{"compound": "Cs2PdS2", "space_group": "Cmc21", "system": "(100) surface, 7.4 Å film", "method": "r2SCAN", "mean distance to the nearest neighbour [Å]": 2.696, "distance between the film's outermost nuclei [Å]": 6.278, "shortest distance between two atoms [Å]": 2.092}
{"compound": "WMo2O6", "space_group": "P42/mnm", "system": "(001) surface, 8.1 Å film", "method": "r2SCAN", "mean distance to the nearest neighbour [Å]": 1.940, "distance between the film's outermost nuclei [Å]": 6.858, "shortest distance between two atoms [Å]": 1.874}
{"compound": "(001)-oriented TiKPSe5 surface", "space_group": "#12", "system": "13.1 Å film", "method": "HSE06", "mean distance to the nearest neighbour [Å]": 2.397, "distance between the film's outermost nuclei [Å]": 11.28, "shortest distance between two atoms [Å]": 2.136}
{"compound": "(101)-oriented Hg2SiTe4 surface", "space_group": "#121", "system": "5.6 Å film", "method": "HSE06", "mean distance to the nearest neighbour [Å]": 2.563, "distance between the film's outermost nuclei [Å]": 4.069, "shortest distance between two atoms [Å]": 2.483}
{"compound": "ZnTe", "space_group": "P42/mnm", "system": "(100) surface, 14.8 Å film", "method": "HSE06", "mean distance to the nearest neighbour [Å]": 2.615, "distance between the film's outermost nuclei [Å]": 12.55, "shortest distance between two atoms [Å]": 2.548}
{"compound": "In4GaP5", "space_group": "I-4m2", "system": "(100) surface, 8.2 Å film", "method": "HSE06", "mean distance to the nearest neighbour [Å]": 2.475, "distance between the film's outermost nuclei [Å]": 6.812, "shortest distance between two atoms [Å]": 2.340}
{"compound": "Sr2TaO4", "space_group": "I4/mmm", "system": "(100) surface, 10.0 Å film", "method": "r2SCAN", "mean distance to the nearest neighbour [Å]": 2.131, "distance between the film's outermost nuclei [Å]": 8.052, "shortest distance between two atoms [Å]": 1.968}
{"compound": "Ge2SSe", "space_group": "Pmc21", "system": "sheet, 2 layers", "method": "rev-vdW-DF2", "mean distance to the nearest neighbour [Å]": 2.480, "height between the outermost atoms [Å]": 7.998, "mean spacing of the layers [Å]": 5.371}
{"compound": "delafossite ScAgO2", "space_group": "R-3m", "system": "(11-20) surface, 9.6 Å film", "method": "HSE06", "mean distance to the nearest neighbour [Å]": 2.031, "distance between the film's outermost nuclei [Å]": 7.987, "shortest distance between two atoms [Å]": 1.977}
{"compound": "(101)-oriented PtV8 surface", "space_group": "#139", "system": "5.7 Å film", "method": "r2SCAN", "mean distance to the nearest neighbour [Å]": 2.422, "distance between the film's outermost nuclei [Å]": 4.400, "shortest distance between two atoms [Å]": 2.373}
{"compound": "Rh2Pt", "space_group": "I4/mmm", "system": "(101) surface, 10.5 Å film", "method": "r2SCAN", "mean distance to the nearest neighbour [Å]": 2.610, "distance between the film's outermost nuclei [Å]": 9.348, "shortest distance between two atoms [Å]": 2.564}
{"compound": "(100)-oriented Ga2CuPtCa surface", "space_group": "#129", "system": "6.4 Å film", "method": "r2SCAN", "mean distance to the nearest neighbour [Å]": 2.561, "distance between the film's outermost nuclei [Å]": 4.475, "shortest distance between two atoms [Å]": 2.332}
{"compound": "(010)-oriented IrCeSb surface", "space_group": "#62", "system": "4.5 Å film", "method": "r2SCAN", "mean distance to the nearest neighbour [Å]": 2.636, "distance between the film's outermost nuclei [Å]": 2.988, "shortest distance between two atoms [Å]": 2.628}
{"compound": "Nb8Fe", "space_group": "Fmmm", "system": "(001) surface, 13.6 Å film", "method": "r2SCAN", "mean distance to the nearest neighbour [Å]": 2.705, "distance between the film's outermost nuclei [Å]": 11.36, "shortest distance between two atoms [Å]": 2.627}
{"compound": "HfIrCoAl", "space_group": "F-43m", "system": "(110) surface, 6.5 Å film", "method": "PBEsol", "mean distance to the nearest neighbour [Å]": 2.575, "distance between the film's outermost nuclei [Å]": 4.460, "shortest distance between two atoms [Å]": 2.466}
{"compound": "Mg5Zn", "space_group": "P-6m2", "system": "(11-20) surface, 9.4 Å film", "method": "r2SCAN", "mean distance to the nearest neighbour [Å]": 2.890, "distance between the film's outermost nuclei [Å]": 7.890, "shortest distance between two atoms [Å]": 2.547}
{"compound": "(110)-oriented Hf2Se3 surface", "space_group": "#11", "system": "12.7 Å film", "method": "r2SCAN", "mean distance to the nearest neighbour [Å]": 2.575, "distance between the film's outermost nuclei [Å]": 11.74, "shortest distance between two atoms [Å]": 2.436}
{"compound": "Mg3Y3Ir2Au", "system": "(10-10) film, about 13 Å thick (on the ordered crystal's own axes), with La for the outermost Y", "method": "PBEsol", "mean distance to the nearest neighbour [Å]": 2.731, "height between the outermost atoms [Å]": 11.88, "distance from a replaced site to the nearest atom of the rest of the film [Å]": 2.660}
{"compound": "(100)-oriented IrSi surface", "space_group": "#14", "system": "12.6 Å film", "method": "r2SCAN", "mean distance to the nearest neighbour [Å]": 2.403, "distance between the film's outermost nuclei [Å]": 10.77, "shortest distance between two atoms [Å]": 2.397}
{"compound": "(001)-oriented Ni4Rh3 surface", "space_group": "#139", "system": "12.2 Å film", "method": "r2SCAN", "mean distance to the nearest neighbour [Å]": 2.513, "distance between the film's outermost nuclei [Å]": 10.38, "shortest distance between two atoms [Å]": 2.487}
{"compound": "Bi2Sb4SeTe8", "space_group": "#8", "system": "atomically thin sheet, 2 layers", "method": "HSE06+D3", "mean distance to the nearest neighbour [Å]": 2.970, "height between the outermost atoms [Å]": 17.77, "mean spacing of the layers [Å]": 10.32}
{"compound": "(110)-oriented Zr3Ba2O8 surface", "space_group": "#12", "system": "11.5 Å film", "method": "HSE06", "mean distance to the nearest neighbour [Å]": 2.103, "distance between the film's outermost nuclei [Å]": 9.717, "shortest distance between two atoms [Å]": 1.878}
{"compound": "(001)-oriented Sn2Pb3Se5 surface", "space_group": "#71", "system": "10.7 Å film", "method": "HSE06", "mean distance to the nearest neighbour [Å]": 2.918, "distance between the film's outermost nuclei [Å]": 8.569, "shortest distance between two atoms [Å]": 2.850}
{"compound": "Ga3PtBa", "system": "film with its surfaces parallel to the (100) planes, about 11 Å thick, with In for the outermost Ga", "method": "PBEsol", "mean distance to the nearest neighbour [Å]": 2.722, "height between the outermost atoms [Å]": 11.22, "distance from a replaced site to the nearest atom of the rest of the film [Å]": 2.613}
{"compound": "(10-10)-oriented Ag3LaSb2 surface", "space_group": "#164", "system": "8.0 Å film", "method": "r2SCAN", "mean distance to the nearest neighbour [Å]": 2.800, "distance between the film's outermost nuclei [Å]": 6.802, "shortest distance between two atoms [Å]": 2.649}
{"compound": "AlCu8", "system": "film with its surfaces parallel to the (100) planes, about 8 Å thick ({110} on the underlying cubic axes), with Ni for the outermost Cu", "method": "PBEsol", "mean distance to the nearest neighbour [Å]": 2.390, "height between the outermost atoms [Å]": 5.995, "distance from a replaced site to the nearest atom of the rest of the film [Å]": 2.362}
{"compound": "(0001)-oriented SnPd2Ti2 surface", "space_group": "#166", "system": "4.7 Å film", "method": "r2SCAN", "mean distance to the nearest neighbour [Å]": 2.632, "distance between the film's outermost nuclei [Å]": 2.713, "shortest distance between two atoms [Å]": 2.574}
{"compound": "NaNbO3", "space_group": "R3c", "method": "r2SCAN", "remark": "doubtful: two programs disagree under PBEsol", "mean distance to the nearest neighbour [Å]": 1.987}
{"compound": "IrRh3", "space_group": "Pm-3m", "system": "(111) surface, 4.4 Å film", "method": "r2SCAN", "mean distance to the nearest neighbour [Å]": 2.595, "distance between the film's outermost nuclei [Å]": 2.155, "shortest distance between two atoms [Å]": 2.595}
{"compound": "(110)-oriented Cr4N surface", "space_group": "#43", "system": "9.4 Å film", "method": "r2SCAN", "mean distance to the nearest neighbour [Å]": 1.909, "distance between the film's outermost nuclei [Å]": 8.600, "shortest distance between two atoms [Å]": 1.862}
{"compound": "(11-20)-oriented SnSrS3 surface", "space_group": "#148", "system": "6.8 Å film", "method": "r2SCAN", "mean distance to the nearest neighbour [Å]": 2.532, "distance between the film's outermost nuclei [Å]": 6.240, "shortest distance between two atoms [Å]": 2.386}
{"compound": "(010)-oriented BiCuBaTe3 surface", "space_group": "#11", "system": "4.4 Å film", "method": "HSE06", "mean distance to the nearest neighbour [Å]": 2.799, "distance between the film's outermost nuclei [Å]": 2.955, "shortest distance between two atoms [Å]": 2.535}